First-principles data

Crystal, Space group, System, Functional, Result, measured
Ca-Au-Bi compound CaAuBi, P6_3mc, -, SevenNet-l3i5 (machine-learned potential), lowest optical phonon at the zone centre (negative if imaginary) 35.96 cm⁻¹, -
AlBPSb, P3m1, +1% biaxial strain in the (0001) plane, SCAN0, calculated smallest direct gap 2.487 eV, -
tricalcium tungstate, C2/m, -, DFT-r2SCAN, lowest optical phonon at the zone centre (negative if imaginary) 14.35 cm⁻¹; mean electronic relative permittivity 4.033; long-wavelength refractive index (mean over directions) 2.008, -
Sn6SiO8, F-43m, +1.12% shear strain between [110] and [001], DFT-HSE06, calculated band gap 2.4 eV, -
BiGeTe2, R-3m, -, optB86b-vdW, formation energy -0.1 eV/atom, -
chalcopyrite cadmium germanium arsenide, -, +3% uniaxial strain along [110], AM05, volume 26 Å³/atom, -
cadmium telluride, R3m, -, DFT-HSE06, calculated smallest direct gap 1.650 eV, "CdTe (sphalerite, F-43m): band gap = 1.5 eV (at Γ)"
calcium ruthenium iridium silicide (CaRuIrSi2), I-4m2, -, DFT-r2SCAN, resistivity from phonons at 300 K (in the basal plane) 29.07 μΩ cm; resistivity from phonons at 300 K (along c) 19.37 μΩ cm; electron-phonon coupling constant λ 0.347; electrons' mean free path at 300 K 6.759 nm, -